First-principles data

According to harmonic transition-state theory on r²SCAN+rVV10//rev-vdW-DF2, SiCHCH2* dissociation to CH2CH* + Si* at the (111) surface of copper (remark: the same calculation in rev-vdW-DF2 missed its lab check on barriers; the saddle has no imaginary mode on a rigid slab) has a log10 of the forward rate constant in s⁻¹ (200 °C) of 3.2, a log10 of the forward rate constant in s⁻¹ (300 °C) of 4.7, a log10 of the forward rate constant in s⁻¹ (400 °C) of 5.7 and a log10 of the backward rate constant in s⁻¹ (300 °C, per site at unit coverages) of 11.9.

At the r²SCAN+rVV10 level, the ligand transfer O* + Hhfac → O-H* + hfac*, which hands hfac to a top Mo atom (originally bonded to 6 O) on α-MoO3 (010), clean surface (simulation cell with a 1.29 nm² cross-section parallel to the surface) (remark: the slab may be too thin) shows a zero-point correction to the adsorption energy before reaction of 0 eV.

At the B2GP-PLYP-D3(BJ)//ωB97X-D3(BJ) level, the gas-phase reaction e + Mo(CO)6 → CO⁺ + Mo(CO)5 + 2e (remark: not checked against measurements) shows a thermochemical threshold energy at 0 K of 15.79 eV.

At the B2GP-PLYP-D3(BJ)//ωB97X-D3(BJ) level, the gas-phase dissociation Hdmap → dmap + H (parent molecule: 1-dimethylamino-2-propanol, dmap: 1-dimethylamino-2-propoxyl radical) (remark: not checked against measurements) shows a bond dissociation energy at 0 K of 4.46 eV.

At the r²SCAN + T-matrix and Boltzmann transport level, B incorporated on the Ga sublattice in Ga1 In1 O4 Zn1 (space group R3m) (ordered crystal model, 1E20/cm3 uncharged defects, 300 K, relaxation-time approx.) (remark: this method missed its lab check; the real, disordered material conducts heat much less well) shows a phonon frequency (below which 50% of the heat is carried) of 1.4 THz and a phonon mean free path (below which 50% of the heat is carried) of 270 nm.

At the r²SCAN+rVV10 level, one CO molecule in organosilica glass (SiCOH) with equimolar CH3 and Si (model composition Si22C22O33H66) (one amorphous cell, at the diffusion path's bottleneck, nearest atom 1.5 Å from its center in the gas-free matrix, minimum penetrant–matrix distance O–H 2.38 Å) (remark: the glass is a bond-switching model) shows a length of the hop over the barrier of 6.1 Å, a largest net move of an atom of the glass in the hop over the barrier of 1.5 Å, a barrier of that single hop from its shallower side (at coarser settings) of 0.31 eV and a barrier of that single hop from its deeper side (at coarser settings) of 0.64 eV.

At the r²SCAN level, Ta at the coincidence interface of Ir(111) with Ti-terminated TiN(111) (one solute atom per 1.02 nm², matched at 16:13 surface cells, rotated by 13.9°, TiN strained by 0.8% and 0.8%) (remark: not checked against measurements; an idealized interface, with no sites tried inside the TiN; the conductor would break within itself first) shows a free-surface segregation energy from a substitutional site in bulk Ir (negative if bound) (solute on the Ir fracture surface) of -0.28 eV.

According to DD-RSH-CAM, In incorporated on the Y sublattice in cubic Y2O3 (at the 8a Wyckoff position with 6 O nearest neighbours, average distance 2.28 Å) (remark: the host's gap may be too wide) has a transition level above valence band (0/-2) of 5.90 eV and a transition level below conduction band (0/-2) of 1.18 eV.

According to r²SCAN-D4/SMD//B3LYP-D4, the aqueous cleavage of the Ga-N bond of Ga(OH)2(H2O)-NHGa(OH)2(H2O) (a cluster model of GaN) by oxalic acid (3 further explicit waters, etchant at 1 mol/L, a path on which the metal first binds the new group) (remark: this method missed its lab check; rough, as its top isn't a saddle; the metal has fewer neighbors than in many solids, so may react far more easily than its film; the metal may hold too few waters; ωB97M-V's barriers on metals are below measured ones; forms with a further bridge, which can be much lower, were left out) has a Gibbs energy barrier at 25 °C (largest rise from the reactants or any minimum reached first) of 63.4 kJ/mol and a log10 of the Eyring rate per bond in s⁻¹ (25 °C, 1 mol/L of etchant) of 1.7.

According to DFT-LDA, perovskite-type SrTiO3 co-doped on the Ti sublattice with 1 Ga and 1 Ta per 4 formula units (stress-free P4/m structure, most stable ordering found, pseudocubic frame with a ≤ b ≤ c) (remark: the same calculation in r2SCAN+rVV10 missed its lab check; functionals disagree on whether it's polar; omits the quantum motion that keeps real SrTiO3 non-polar) has a soft-mode frequency along a of 121 cm-1, a soft-mode frequency along b of 121 cm-1, a soft-mode frequency along c of 44 cm-1, a soft-mode share of the ionic permittivity along a of 0.32, a soft-mode share of the ionic permittivity along b of 0.32 and a soft-mode share of the ionic permittivity along c of 0.96.

According to harmonic transition-state theory on r²SCAN+rVV10//rev-vdW-DF2, the surface reaction CH3C(C)NCHCHN_ads → CH3CC_ads + NCHCHN_ads at the Al/Ni-terminated (110) surface of NiAl (remark: the same calculation in rev-vdW-DF2 missed its lab check on barriers) has a log10 of the forward rate constant in s⁻¹ (200 °C) of 2.0, a log10 of the forward rate constant in s⁻¹ (300 °C) of 4.0, a log10 of the forward rate constant in s⁻¹ (400 °C) of 5.3 and a log10 of the backward rate constant in s⁻¹ (300 °C, per site at unit coverages) of 3.6.

At the ωB97M-V//ωB97X-D3(BJ) level, the gas-phase dissociation InMe2(NHtBu)⁻ → InMe2⁻ + NHtBu (remark: not checked against measurements) shows a dissociation energy at 0 K of 2.08 eV.

According to r²SCAN+rVV10 + SOC, WSe2 (2H, freestanding monolayer, 2% biaxial compression) with C in place of one Se atom (remark: such values missed their lab check) has a transition level above valence band (0/-1) of 0.79 eV, a transition level below conduction band (0/-1) of 0.63 eV, a transition level relative to the vacuum level (0/-1) of -4.24 eV, a transition level above valence band (-1/-2) of 1.95 eV, a transition level below conduction band (-1/-2) of -0.53 eV and a transition level relative to the vacuum level (-1/-2) of -3.08 eV.

According to r²SCAN, substitutional Sn neighboring the N interstitial in diamond cubic Si (charge state -1, Cs symmetry) has a mean distance from N to 3 Si neighbours (for the defect's N, 64-site cell, one k-point) of 1.748 Å and a net spin moment of 0 μB.

According to PBEsol ΔSCF on r²SCAN+rVV10 geometries, a Zr atom (bonded to 4 Cl, and to 2 O of the surface) of intact adsorbed ZrCl4 on amorphous HfO2 bearing 6.7 OH groups per square nanometer (at a coverage of 0.84/nm²) (remark: not checked against measurements; one small patch, and a learned potential made the glass; a bond of the surface opens; less sure for a transition metal in a compound) has a core-level Zr 3d5/2 binding-energy shift (relative to Zr bonded to 4 Cl in gaseous ZrCl4) of -2.61 eV.

At the harmonic transition-state theory on rev-vdW-DF2 level, the reaction Al(CH3CH(CH2)CH3)Br2* → Al(CH3CH(CH2)CH3)Br* + Br* on Al-terminated γ-TiAl(110) (remark: this method missed its lab check on barriers) shows a log10 of the forward rate constant in s⁻¹ (200 °C) of 11.5, a log10 of the forward rate constant in s⁻¹ (300 °C) of 11.7, a log10 of the forward rate constant in s⁻¹ (400 °C) of 11.9, a log10 of the backward rate constant in s⁻¹ (300 °C, per site at unit coverages) of 12.3 and a log10 of the reaction probability per collision from the gas (300 °C) of 0.0.

At the HSE06 on r²SCAN geometries level, a Zn atom (bonded to 5 O; 3.73 Å from the defect) at interstitial H (charge -1; as a hydroxyl; nearest metals Ga at 2.4 Å, Zn at 2.6 Å, In at 2.9 Å, Zn at 3.0 Å and Zn at 3.0 Å) in amorphous In-Ga-Zn-O (In:Ga:Zn = 1:3:2) (remark: such values missed their lab check; a learned potential made the glass; metals trap two of the electrons, and in HSE06 such forms are almost never as stable as charge +1; includes a lasting rearrangement of the glass) shows a quadrupole coupling C_Q of ⁶⁷Zn of -17.7 MHz.

According to r²SCAN, the [010]-tilt symmetric (101) grain boundary in WSi2 (C11b structure) has a shortest Si-Si distance of 2.25 Å, a shortest Si-W distance of 2.55 Å and a shortest W-W distance of 3.21 Å.

At the GGA-PBEsol level, a random distribution of silicon vacancies in Pd2 Si1 (space group P-62m) (12.2 defects per 100 lattice sites, i.e. 37% of the Si sublattice) (remark: part may come from the host's own distortion; the lattice partly rebuilt itself on relaxing; a cell changed shape, which a film might not allow) shows a root-mean-square displacement of the atoms from their lattice sites of 0.70 Å and a largest principal strain against the perfect crystal at equal volume (in any cell, uncertain by up to 2 points) of 11.1 %.

At the PBE0-D3(BJ) on r²SCAN+rVV10 geometries level, the reaction Si-O + H2O → Si-OH + H-O of one molecule with one Si-O bond in Zn2SiO4 in the amorphous state (at one 1.6 Å bond chosen for a low-energy saddle point, where the Si under attack has 4 O neighbours and the leaving O has 1 Si and 1 Zn, its other bond lying at 109° to this one) (remark: the same calculation in r2SCAN+rVV10 missed its lab check on reaction energies; a learned potential made the glass; other bonds change too; the search is unsure in glasses with a metal) shows a reaction energy (from the free gas and the empty glass, negative if favourable) of -0.62 eV.

At the r²SCAN level, an In atom (bonded to 5 O; 3.81 Å from the defect) at an O vacancy holding one H (charge -1; as H on metal; the missing O was bonded to 3 In and 1 Ga; nearest metals Ga at 2.0 Å, In at 2.3 Å, In at 2.3 Å, In at 2.8 Å and Zn at 3.5 Å) in amorphous In-Ga-Zn-O (In:Ga:Zn = 3:2:1) (remark: not checked against measurements; a learned potential made the glass; it may ionize in a larger cell; metals trap two of the electrons, and in HSE06 such forms are almost never as stable as charge +1; includes a lasting rearrangement of the glass; without the cell's charged background, about 0.2 eV higher per unit of positive charge; with the core hole its sign may differ) shows an initial-state In 1s binding-energy shift (relative to its element's mean in the defect-free film) of 0.35 eV and an initial-state In 1s binding-energy shift (relative to the same atom without the defect) of 0.07 eV.

According to transition-state theory on ωB97M-V//r²SCAN+rVV10, the reaction [C2H5O]* + MoOCl4 → Cl* + [C2H5O]MoOCl3 at a full inhibitor layer of ethanol (bound by EtOH + OH* → C2H5O* + H2O; 3.4 per nm²), less one molecule per cell, on amorphous SiO2 surface bearing 4.1 OH groups per nm² (surface cell area 1.45 nm², p = 10 Pa) (remark: not checked against measurements; one patch of a glass that a learned potential made; the slab has a lower form; with estimated vibrations) has a log10 of the net rate per site in s⁻¹, ignoring competing reactions (250 °C) of -4.4, a log10 of the net rate per site in s⁻¹, ignoring competing reactions (400 °C) of -3.7 and a log10 of the net rate per site in s⁻¹, ignoring competing reactions (550 °C) of -3.2.

According to rev-vdW-DF2 with HSE06 band edges, the Ar interstitial in zinc-blende Ge0.5Si0.5 (Δμi = 0 for all elements, relative to the elemental phases) (remark: a lower state may be missing; not checked against measurements) has a formation energy with Fermi level in mid gap of 5.33 eV and a most stable charge with Fermi level in mid gap of 0.00 e.

At the transition-state theory on r²SCAN+rVV10 level, the etch step *Ag + *Br → AgBr(g) (the Ag is an adatom, and takes Br from the terrace) on Ag(111) with 0.9 Br per nm² on its terrace (1.15 nm² cell) (remark: not checked against measurements; the products lie above the transition state; the saddle may be that of another motion) shows a log10 of the rate constant of crossing the barrier in s⁻¹ (25 °C) of 11.2, a log10 of the rate constant of crossing the barrier in s⁻¹ (250 °C) of 11.6 and a log10 of the rate constant of crossing the barrier in s⁻¹ (600 °C) of 11.9.

At the scalar-relativistic Hartree-Fock level, an isolated pair of neutral N and Cr atoms (lowest electronic state found, relative to the separate atoms) (remark: not checked against measurements) shows an interaction energy (1.4 Å apart) of 2.904 eV.

At the GGA-PBEsol level, Ti randomly substituted for Si in Si1 Ti1 (space group Pnma) (12.0 defects per 100 lattice sites, i.e. 24% of the Si sublattice) (remark: run without spin, though such a defect may be magnetic; the lattice partly rebuilt itself on relaxing; a cell changed shape, which a film might not allow) shows a density of states at the Fermi level of 0.81 states/(eV atom).

At the ωB97M-V//ωB97X-D3(BJ) level, the gas-phase ion-pair formation e⁻ + Hf(NMe2)3(OH) → Hf(NMe2)3⁺ + OH⁻ + e⁻ (remark: not checked against measurements) shows a thermochemical threshold energy at 0 K of 9.37 eV.

According to ωB97M-V//ωB97X-D3(BJ), the gas-phase dissociation C6F14⁺ → n-C3F7⁺ + n-C3F7 (parent molecule: perfluorohexane) (remark: not checked against measurements) has a dissociation energy at 0 K of 1.00 eV.

According to PBE0-D3(BJ)/SMD//B3LYP-D4, the aqueous cleavage of the Si-O bond of Si(CH3)3-OSi(OH)3 (a cluster model of a silylated oxide or low-k film) by HF (microsolvated by 3 extra waters, 1 mol/L etchant, associative route) (remark: this method missed its lab check; in ωB97M-V/SMD it lies below a neighboring minimum, so is no barrier from that side) has a Gibbs energy of the first transition state relative to the separated reactants (Si-F forms and 2 H transfers, 25 °C) of 105.8 kJ/mol and a Gibbs energy of the second transition state relative to the separated reactants (Si-O breaks and 2 H transfers, 25 °C) of 106.6 kJ/mol.

At the ωB97M-V/SMD//B3LYP-D4 level, the aq. reaction producing GeH4 + Ge(OH)2(NH2)(GeH3) from NH3 + Ge(OH)2(GeH3)2 (1 mol dm⁻³ in pure water, undissociated forms, no explicit solvent) (remark: checked against only a few measurements) shows a Gibbs energy of reaction at 25 °C of 4.7 kJ/mol and an electronic energy of reaction of 14.3 kJ/mol.

At the r²SCAN+rVV10 level, wurtzite GaN containing 25 at.% dysprosium relative to total cations (stress-free, single Ga36Dy12N48 special quasirandom structure, collective polarization reversal through the hexagonal-BN-like intermediate) (remark: not checked against measurements) shows a switching barrier of 321.5 meV per formula unit, an energy of the reversed state relative to the start, with the dopants left in place of 9.4 meV per formula unit and a spontaneous polarization (half the charge switched along c) of 114.2 μC/cm².

According to ωB97M-V/SMD//B3LYP-D4, the aqueous cleavage of the As-O bond of As(OH)2-OAs(OH)2 (a cluster model of the native oxide of a III-V compound of As) by F⁻ (microsolvated by 3 extra waters, 1 mol/L etchant, associative route) (remark: this method missed its lab check) has an electronic energy of the reactant complex relative to the separated reactants of -62.0 kJ/mol, an electronic energy of the intermediate relative to the separated reactants (adduct) of -15.8 kJ/mol, an electronic energy of the second transition state relative to the separated reactants (As-O breaks) of -1.7 kJ/mol and an electronic energy of the product complex relative to the separated reactants of -36.6 kJ/mol.